DFT results

We ran DFT-HSE06 on a vacancy–Ga defect pair (V_O–Ga_Ge) in tetragonal GeO2 (charge 0, spin 1/2, about Cs symmetry, nucleus: O with 2 Ge at 1.86 to 1.88 Å and 1 Ga at 1.89 Å, 1.86 Å from the atom with the most spin) (remark: this charge is never the stable one) and found that its isotropic ¹⁷O hyperfine coupling a is -130 MHz, its axial ¹⁷O hyperfine coupling b (A∥ = a + 2b) is -11.5 MHz, its quadrupole coupling eQVzz/h of ¹⁷O is 8.13 MHz, its field-gradient asymmetry η is 0.46, its net spin on the atom (in its Voronoi cell) is 0.082 electrons and its net s spin on the atom (in its PAW sphere) is 0.014 electrons.